Calculated properties

Ba5Rh6O18 in Im-3 by r²SCAN -> density 6.37 g/cm³, energy above competing phases 156 meV/atom, cohesive energy 4.79 eV/atom, states at Fermi level 0.14 per eV per atom
La4TaN5 in I4 by r²SCAN -> density 7.96 g/cm³, cohesive energy 6.26 eV/atom, states at Fermi level 0.32 per eV per atom
Sr5Mn5O13 in P4/m by r²SCAN -> density 5.44 g/cm³, energy above competing phases 8 meV/atom, cohesive energy 5.31 eV/atom
zinc-blende beryllium polonide in F-43m by r²SCAN -> density 7.14 g/cm³, energy above competing phases -121 meV/atom, cohesive energy 3.12 eV/atom [expt.: density = 7.3 g/cm³ (sphalerite)]
Ca2Rh3Ge in R-3m by r²SCAN -> density 7.27 g/cm³, energy above competing phases -32 meV/atom, cohesive energy 4.74 eV/atom, states at Fermi level 0.48 per eV per atom
Sr3In2Ge in Cmcm by r²SCAN -> density 4.64 g/cm³, energy above competing phases 18 meV/atom, cohesive energy 2.96 eV/atom, states at Fermi level 0.41 per eV per atom
Nb2VB6 in P6/mmm by r²SCAN -> density 6.36 g/cm³, energy above competing phases 14 meV/atom, cohesive energy 6.83 eV/atom, states at Fermi level 0.35 per eV per atom
A15 Mo3Ge by r²SCAN -> density 9.96 g/cm³, energy above competing phases -85 meV/atom, cohesive energy 5.35 eV/atom, states at Fermi level 0.46 per eV per atom [expt.: density = 9.7 g/cm³ (cubic)]
AcAg4Tl in F-43m by r²SCAN -> density 10.68 g/cm³, energy above competing phases -3 meV/atom, cohesive energy 3.07 eV/atom, states at Fermi level 0.12 per eV per atom
Hf2Pd3P3 in Pnma by r²SCAN -> density 9.85 g/cm³, energy above competing phases 87 meV/atom, cohesive energy 5.28 eV/atom, states at Fermi level 0.32 per eV per atom
CaLaPt2P2 in P-6m2 by r²SCAN -> density 8.51 g/cm³, energy above competing phases 8 meV/atom, cohesive energy 5.44 eV/atom, states at Fermi level 0.27 per eV per atom
Sr3Sn2O7 in Cmc21 by r²SCAN -> density 5.96 g/cm³, energy above competing phases 0 meV/atom, cohesive energy 5.23 eV/atom